According to vdW-DF-C09, Sn₂S₂SeTe [No. 156] has an electronic density of states near the Fermi level (within about 0.4 eV) of 0.282 states/eV per atom.
According to r2SCAN+D3(BJ)-ATM, a phosphorus dopant on a carbon site in AlTi₃C [No. 166] (1 in 7) has an electronic density of states near the Fermi level (within about 0.4 eV) of 0.695 states/eV per atom.
At the DFT (PBEsol) level, a substitutional iron dopant in nickel (Ni) (1 in 27) shows an electronic density of states near the Fermi level (within about 0.4 eV) of 1.386 states/eV per atom, a spin polarization near E_F of -64.31 % and a highest spin magnetic moment among all atomic sites of 2.737 μB.
According to DFT (PBEsol), a zinc dopant on an indium site in Al₃InN₃As [No. 156] (under +3% of biaxial strain in the (0001) plane (on the ordered crystal's own axes), 1 in 4) (remark: doubtful) has an electronic density of states near the Fermi level (within about 0.4 eV) of 0.076 states/eV per atom.
At the DFT-LDA level, TaNbN [P3m1] shows an electronic density of states near the Fermi level (within about 0.4 eV) of 0.421 states/eV per atom.
At the DFT-LDA level, an aluminum dopant on an iron site in Ni₂CoFeB₄ [No. 6] (1 in 4) shows an electronic density of states near the Fermi level (within about 0.4 eV) of 0.422 states/eV per atom.
At the DFT (PBEsol) level, φ-AgIn2 [I4/mcm] shows an electronic density of states near the Fermi level (within about 0.4 eV) of 0.401 states/eV per atom.
At the DFT (r2SCAN) level, a gallium dopant on a cobalt site in NiCo₂RuSi₈ [No. 123] (1 in 4) shows an electronic density of states near the Fermi level (within about 0.4 eV) of 0.248 states/eV per atom.
According to optB88-vdW, neutral interstitial carbon in NbTaVC₃ [No. 156] (24-atom cell) has an electronic density of states near the Fermi level (within about 0.4 eV) of 0.410 states/eV per atom.
At the PBE+D3(BJ) level, a tin dopant on an indium site (site 3 of 3) in In₃Ag₇ [No. 156] (16.7% Sn) shows an electronic density of states near the Fermi level (within about 0.4 eV) of 0.320 states/eV per atom.
According to PW91, a neutral Ti vacancy in TiNbSi4 [Amm2] (30-atom cell) has an electronic density of states near the Fermi level (within about 0.4 eV) of 0.330 states/eV per atom.
At the DFT-LDA level, platinum (Pt) [No. 166] (under +2.4% of biaxial strain in the (111) plane) shows an electronic density of states near the Fermi level (within about 0.4 eV) of 1.476 states/eV per atom.
According to MS2, VW₃S₄Se₄ [No. 187] has an electronic density of states near the Fermi level (within about 0.4 eV) of 0.177 states/eV per atom, a spin polarization near E_F of -29.60 % and a highest spin magnetic moment among all atomic sites of 0.810 μB.
At the DFT (PBEsol) level, a neutral thallium antisite on the chromium site in TlCr₂ [No. 139] (27-atom cell) shows an electronic density of states near the Fermi level (within about 0.4 eV) of 0.935 states/eV per atom.
At the DFT (PBEsol) level, a gallium dopant on a germanium site in TiHfSiGe [No. 47] (12.5% Ga) shows an electronic density of states near the Fermi level (within about 0.4 eV) of 0.589 states/eV per atom.
According to r2SCAN+SOC, an arsenic dopant on a silicon site (site 3 of 4) in Sn₂GeSi₂ [No. 44] (12.5% As) has an electronic density of states near the Fermi level (within about 0.4 eV) of 0.145 states/eV per atom.
According to DFT (PBEsol), MoW₃N₄ [No. 31] has an electronic density of states near the Fermi level (within about 0.4 eV) of 0.482 states/eV per atom.
According to DFT (PBEsol), a neutral Si vacancy (next to 1 Ge, 4 Si and 5 W) in W3GeSi5 [Fmm2] (27-atom cell) has an electronic density of states near the Fermi level (within about 0.4 eV) of 0.335 states/eV per atom.
According to DFT (r2SCAN), N substituting for C (site 5 of 6) in ZrNb3Si2C6 [P3m1] (16.7% N) has an electronic density of states near the Fermi level (within about 0.4 eV) of 0.388 states/eV per atom.
According to DFT-LDA, a neutral germanium antisite on the carbon site in Ge₃C [No. 160] (28-atom cell) has an electronic density of states near the Fermi level (within about 0.4 eV) of 0.114 states/eV per atom.
At the DFT (PBEsol) level, A15 GaNb₃ [No. 223] shows an electronic density of states near the Fermi level (within about 0.4 eV) of 1.242 states/eV per atom.
According to revPBE, a neutral tungsten antisite on the molybdenum site in MoW₂TaN₄ [No. 156] (32-atom cell) has an electronic density of states near the Fermi level (within about 0.4 eV) of 0.346 states/eV per atom.
According to DFT (PBEsol), TaWTiC₃ [No. 6] has an electronic density of states near the Fermi level (within about 0.4 eV) of 0.366 states/eV per atom.
According to WC, TaTiC₂ [No. 166] has an electronic density of states near the Fermi level (within about 0.4 eV) of 0.291 states/eV per atom.